First-principles data

1. one He atom on free-standing monolayer 1H-MoS2 with two neighbouring S vacancies in the upper face, at the top of the permeation barrier: r2SCAN+rVV10 substrate deformation energy 1.21 eV, M_tot (spin) 0.00 μ_B, size of the largest atomic moment that opposes the main one (in its PAW sphere) 0.68 μB, size of the largest atomic moment (in its PAW sphere) 0.68 μB
2. adsorbed N atom on CoAl(110) with mixed Al–Co termination: rev-vdW-DF2 smallest bond length between N of the adsorbate and Co of the surface 1.76 Å, smallest bond length between N of the adsorbate and Al of the surface 2.02 Å
3. hydroxylated α-cristobalite SiO2(101) (single silanols, 4.9 OH/nm²), band of the O-H stretch of hydrogen-bonded OH bonded to In and Si (one mode per cell) at the reacting site after the step O-H* + InMe3 → O-InMe2* + CH4, 1.6 nm² supercell: r2SCAN+rVV10 (remark: the product may have lower forms) average bond length for the stretching mode 0.975 Å, interatomic force constant along the bond axis, from the Cartesian Hessian 44.4 eV/Å², d(H···O) 2.19 Å
4. CHCO on the (111) surface of copper: RPBE//rev-vdW-DF2 (remark: the same calculation in rev-vdW-DF2 missed its lab check) formation energy E_f with respect to gaseous CH4, H2O and H2 4.25 eV